First-principles data

We ran r²SCAN on a nanosheet of 3R-tungsten disulfide (R3m) (number of layers: 1) and found that its electron affinity is 3.96 eV.
When the (11-20) surface of InGaAlAs3 (P3m1) (4.1 Å film) is calculated with HSE06@PBE, the electron affinity is 3.38 eV.
We ran PBE+D3(BJ) on a sheet of PbSnO2 (P4/nmm) (4 layers) and found that its electron affinity is 2.59 eV.
When a nanosheet of brucite H₂MgO₂ (3-layer-thick film) is calculated with optB86b-vdW, the electron affinity is 1.58 eV.
We ran HSE06@PBE on the (101̄0) face of wurtzite silicon carbide (5.4-Å-thick slab passivated with hydrogen) and found that its electron affinity is 1.20 eV.
Measurements on TiO2 (rutile, P42/mnm) find an electron affinity of 4 eV. We ran r2SCANh on the (110) face of rutile (titanium dioxide) (d_slab = 13.0 Å) and found that its electron affinity is 4.93 eV.
We ran PBE on the (112̄0) face of AlGaPSb (R3m) (d_slab = 4.1 Å) and found that its electron affinity is 3.68 eV.
We ran LDA on a nanosheet of HfS₂Se₂Zr (Cm) (2-layer-thick film) (remark: doubtful) and found that its electron affinity is 5.52 eV.
When the (110) face of tetraindium triselenide (Pnnm) (d_slab = 9.3 Å) is calculated with PBE, the electron affinity is 4.26 eV.
When the (100) surface of monoclinic InGaO3 (C2/m) (19.1 Å film) is calculated with PBE, the electron affinity is 5.01 eV.
When the (001) face of beta-ruthenium tetraphosphide (d_slab = 11.7 Å) is calculated with PBE, the electron affinity is 4.72 eV.
We ran LDA on a sheet of 2H-PbI2 (P-3m1) (3 layers) and found that its electron affinity is 4.26 eV.